Within r²SCAN (our DFT code, on a learned potential's structure, cutoff ev: 600, mesh ang: 50), a Σ27(115) grain boundary in Cu with O for its roomy atom, in a 3-fold cell is found to have a grain boundary segregation energy per defect of -0.0800 eV.

Ga for Si in plane 3 (site 1, with 2 Ge and 2 Si as neighbours) at a contact of amorphous Ti0.50(Si,Ge)0.50 on Si0.5Ge0.5, sample 3 was studied in r²SCAN (our DFT code, on VASP's structure), where its dopant segregation energy referenced to the bulk equals -0.36 eV and its ΔSBH for electrons equals 0.257 eV.

Within r²SCAN, the As impurity occupying Si site 1 in the amorphous Ti₀.₅₀Si₀.₅₀ contact film on Si (sample 10, neighbouring atoms: 1 Ti and 3 Si) is found to have a V_doped − V_undoped of -2.55 Å^3, a residual energy E_res after removing the dopant of 0.00088 eV and a magnitude of the residual volume change after removing the dopant of 0.047 Å^3.

Within HSE06 (VASP, on a learned potential's structure, mesh: 2), Se migrating along Ge-Si¹⁺-O (Ge substituting for Si⁰) at the Si(110)/SiO₂ interface (model C, entry 45, Si-Si bond length 2.39 Å, Si-O-Si bond angle 141°) is found to have a form. energy w.r.t. the atom in c-Si of 0.11 eV.